Computed values

Formula, System, Method, Remark, Result
Cl-covered Si(001)-2×1 with rebonded SB steps, "reaction Si2H6(g) + Cl* → SiH3* + SiH3Cl(g) (exchange with a surface group; the two bonds swap partners) at a surface Si atom that is rebonded to a step, 4.73 nm² supercell", HSE06-D3(BJ)//r2SCAN+rVV10 with a CCSD(T) cluster correction, not checked against measurements, adsorption energy before reaction (negative if bound) -0.37 eV
clean Si₀.₅Ge₀.₅(001)-(2×1) with a_in-plane = a_Si (ε = −2.0%), "reaction Si2H6(g) → Si2H5* + H* (dissociative adsorption) at the two atoms of one dimer (bare Si and bare Si), 2.36 nm² supercell", HSE06-D3(BJ)//r2SCAN+rVV10, not checked against measurements; one random arrangement of the alloy, adsorption energy before reaction (negative if bound) -0.77 eV; E_rxn (product vs. separated reactants) -2.69 eV
anatase TiO₂(001) with a terminal hydroxyl coverage of 4.7 OH/nm², "reaction O-Ti(NMe2)3* + H2O → O-Ti(NMe2)2(OH)* + HNMe2 (co-reactant's ligand exchange; following O-H* + Ti(NMe2)4 → O-Ti(NMe2)3* + HNMe2; the grafted Ti is bonded to one O of the surface), 1.28 nm² supercell", rev-vdW-DF2//r2SCAN+rVV10, not checked against measurements, "adsorption energy before reaction (negative if bound) -0.63 eV; reaction energy ΔE, separated reactants → separated products -0.41 eV; reaction energy ΔE, separated reactants → separated products, at the most favorable site found -0.57 eV; ΔE_rxn from the separated reactants to the adsorbed products, prior to desorption -0.66 eV; product desorption energy 0.24 eV"
β-Si3N4(0001) with 6.0 NH2 and 6.0 NH per nm², "reaction N-HfCl(NH2)2* + NH3 → N-Hf(NH2)3* + HCl (co-reactant's ligand exchange; following N-H* + HfCl4 → N-HfCl3* + HCl and then N-HfCl3* + NH3 → N-HfCl2(NH2)* + HCl and then N-HfCl2(NH2)* + NH3 → N-HfCl(NH2)2* + HCl; the grafted Hf is bonded to one N and three NH2 of the surface), 1.50 nm² cell", rev-vdW-DF2//r2SCAN+rVV10, not checked against measurements, "adsorption energy before reaction (negative if bound) -0.46 eV; reaction energy ΔE, separated reactants → separated products 1.52 eV; ΔE_rxn from the separated reactants to the adsorbed products, prior to desorption -0.17 eV; product desorption energy 1.69 eV"
H/Ge(110), "reaction SiHCl3(g) + H* → SiHCl2* + HCl(g) (exchange with a surface group; the two bonds swap partners) at a surface Ge atom, 1.36 nm² supercell", rev-vdW-DF2//r2SCAN+rVV10, not checked against measurements, "adsorption energy before reaction (negative if bound) -0.26 eV; reaction energy ΔE, separated reactants → separated products 0.55 eV; ΔE_rxn from the separated reactants to the adsorbed products, prior to desorption 0.34 eV; product desorption energy 0.21 eV"
unpassivated monoclinic HfO₂(1̄11) surface, "reaction HfCl4 → HfCl3* + Cl* (dissociative adsorption), 1.31 nm² supercell", ωB97M-V//r2SCAN+rVV10, not checked against measurements, adsorption energy before reaction (negative if bound) -3.75 eV; E_rxn (product vs. separated reactants) -3.28 eV
amorphous SiO₂ surface with an OH density of 4.1 nm⁻², "reaction O-H* + AlCl3 → O-AlCl2* + HCl (first ligand exchange), 1.45 nm² supercell", ωB97M-V//r2SCAN+rVV10, not checked against measurements; one patch of a glass that a learned potential made, "adsorption energy before reaction (negative if bound) -1.83 eV; reaction energy ΔE, separated reactants → separated products -0.94 eV; reaction energy ΔE, separated reactants → separated products, at the most favorable site found -1.35 eV; ΔE_rxn from the separated reactants to the adsorbed products, prior to desorption -1.22 eV; product desorption energy 0.27 eV"
clean (1̄11) face of ZrO₂ in the monoclinic phase, "etch step COF2(g) → COF (on 1 O and 1 Zr) + F (on 1 Zr) (COF2 breaking its C-F bond), cell area 1.33 nm²", r2SCAN+rVV10, not checked against measurements, reactant adsorption energy (negative if bound) -0.76 eV; energy of reaction (infinitely separated reactants to product) -3.07 eV
clean Si(001)-2×1, "reaction SiH2Cl2(g) → SiHCl2* + H* (dissociative adsorption; SiHCl2 goes to the Sn atom and H to the Si atom) at the two atoms of one dimer (bare Si and bare Sn), 2.36 nm² cell", rev-vdW-DF2//r2SCAN+rVV10, not checked against measurements, "adsorption energy before reaction (negative if bound) -0.51 eV; energy change from the separated reactants to the product, at the best site located -1.53 eV"
clean amorphous InGaZnO₄ surface, "etch step *GaCl2 + *O + HCl(g) → *GaCl2-Cl + *O-H (HCl splitting its H-Cl bond; once the site has reacted with 2 HCl), 1.16 nm² supercell", r2SCAN+rVV10, not checked against measurements; one patch of a glass that a learned potential made, adsorption energy before reaction (negative if bound) -0.86 eV
"hydroxylated β-Ga2O3(010), with 5.8 terminal OH and 5.8 bridging OH per nm²", "etch step HCl(g) → Cl (on 1 Ga) + H (on 1 OH) (HCl splitting its H-Cl bond, starting over Ga and O), cell area 1.37 nm²", rev-vdW-DF2//r2SCAN+rVV10, not checked against measurements, "reactant adsorption energy (negative if bound) -0.28 eV; energy of reaction (infinitely separated reactants to product) -1.01 eV; energy of the same dissociation (from the separated reactants to its lowest product found, which may be bonded otherwise than in the equation) -1.17 eV"
otherwise H-terminated 4H-SiC(0001) with bilayer steps, "reaction H(g) + Cl* → HCl(g) (abstraction by a radical) at a surface C atom at a step's edge, with an H-terminated C neighbour, 2.62 nm² supercell", ωB97M-V//r2SCAN+rVV10 with a CCSD(T) cluster correction, not checked against measurements, "adsorption energy before reaction (negative if bound) 0.02 eV; reaction energy ΔE, separated reactants → separated products -1.27 eV; ΔE_rxn from the separated reactants to the adsorbed products, prior to desorption -1.45 eV; product desorption energy 0.18 eV"
otherwise clean GaAs(001)-β2(2×4) surface, "reaction AsH3(g) + CH3* → AsH2* + CH4(g) (exchange with a surface group; the molecule's H atom bonds to the surface group's C atom, and the rest of the molecule stays on the surface) at a surface Ga atom at the trench's edge, with an H-terminated As neighbour, 2.55 nm² supercell", HSE06-D3(BJ)//r2SCAN+rVV10, not checked against measurements, "adsorption energy before reaction (negative if bound) -0.84 eV; reaction energy ΔE, separated reactants → separated products -0.36 eV; ΔE_rxn from the separated reactants to the adsorbed products, prior to desorption -0.67 eV; product desorption energy 0.31 eV"
clean GaN (101̄0), "reaction GaCl3(g) → GaCl2* + Cl* (dissociative adsorption; GaCl2 goes to the N atom and Cl to the Ga atom) at two bonded surface atoms (bare Ga and bare N), 1.32 nm² supercell", HSE06-D3(BJ)//r2SCAN+rVV10, not checked against measurements, adsorption energy before reaction (negative if bound) -3.47 eV
MgF2(110), "ligand transfer F* + SiCl2(CH3)2 → Cl* + SiFCl(CH3)2, which hands Cl to a top Mg atom (originally bonded to 5 F), 1.58 nm² cell", rev-vdW-DF2//r2SCAN+rVV10, not checked against measurements, "adsorption energy before reaction (negative if bound) -0.88 eV; ΔE_rxn (separated reactants → adsorbed products, before desorption) -0.68 eV"
clean Ge₀.₈₇₅Sn₀.₁₂₅(001)-(2×1) with a_in-plane = a_Ge (ε = −1.9%), "reaction GeH4(g) → GeH3* + H* (dissociative adsorption) at the two atoms of one dimer (bare Ge and bare Ge), 2.56 nm² supercell", HSE06-D3(BJ)//r2SCAN+rVV10, not checked against measurements; one random arrangement of the alloy, adsorption energy before reaction (negative if bound) -0.49 eV; E_rxn (product vs. separated reactants) -1.70 eV
adsorbate-free CoSi₂(111) slab with a Si–Co–Si surface trilayer, "etch step CH3Cl(g) → CH3 (on 1 Si) + Cl (on 1 Si) (CH3Cl breaking its C-Cl bond), 1.10 nm² supercell", rev-vdW-DF2//r2SCAN+rVV10, not checked against measurements, adsorption energy before reaction (negative if bound) -0.24 eV; product energy with respect to the separated reactants -1.73 eV
"hydroxylated α-Al₂O₃ substrate, (0001) face, bridging OH site density 15.3 nm⁻²", "reaction (O)2AlMe* + H2O → (O)2Al(OH)* + CH4 (co-reactant's ligand exchange; following O-H* + AlMe3 → O-AlMe2* + CH4 and then O-H* + O-AlMe2* → (O)2AlMe* + CH4; the grafted Al is bonded to one Al, two O and one OH of the surface), 1.37 nm² supercell", rev-vdW-DF2//r2SCAN+rVV10, not checked against measurements, "adsorption energy before reaction (negative if bound) -0.64 eV; reaction energy ΔE, separated reactants → separated products -0.85 eV; reaction energy ΔE, separated reactants → separated products, at the most favorable site found -1.35 eV; ΔE_rxn from the separated reactants to the adsorbed products, prior to desorption -0.99 eV; product desorption energy 0.14 eV"
"AlN(101̄0) with NH₂ on every surface Al and H on every surface N, one per atom", "reaction N-AlMe2* + H → N-AlMe* + CH4 (ligand's removal by a hydrogen atom; following N-H* + AlMe3 → N-AlMe2* + CH4; the grafted Al is bonded to one N and one NH2 of the surface), 0.93 nm² supercell", RPBE//r2SCAN+rVV10, not checked against measurements, "adsorption energy before reaction (negative if bound) -0.02 eV; reaction energy ΔE, separated reactants → separated products -1.74 eV; ΔE_rxn from the separated reactants to the adsorbed products, prior to desorption -1.61 eV; product desorption energy -0.13 eV"